Computed values

| Crystal | Symmetry | Case | Functional | Remark | Result |
|---|---|---|---|---|---|
| 4H-carborundum | - | fluorine incorporated on the carbon sublattice, 4H polytype, hexagonal (h) C site, neutral, 1 unpaired electron, F relaxed off the site | PBEsol | from a small supercell, whose images affect the defect strongly; rough, as an atom is too loosely held to be harmonic | stretching force constant between F and Si (the nearest Si among the neighbors of F and of its starting site) 8.5 eV/Å²; stretching force constant between F and Si (the 2nd nearest Si among the neighbors of F and of its starting site) -2.2 eV/Å²; stretching force constant between F and Si (the 3rd to 4th nearest Si among the neighbors of F and of its starting site) 1.7 eV/Å² |
| diamond cubic Si | Fd-3m | F on Si's site, neutral, 1 unpaired electron, F relaxed off the site, like an interstitial beside a vacancy | HSE06 | rough, as its spin state depends on the k-points; rough, as an atom is too loosely held to be harmonic | stretching force constant between F and Si (the nearest Si among the neighbors of F and of its starting site) 21.9 eV/Å²; stretching force constant between F and Si (the 2nd to 3rd nearest Si among the neighbors of F and of its starting site) 0.2 eV/Å²; stretching force constant between F and Si (the 4th nearest Si among the neighbors of F and of its starting site) 0.7 eV/Å²; stretching force constant between F and Si (the 5th to 6th nearest Si among the neighbors of F and of its starting site) 1.1 eV/Å² |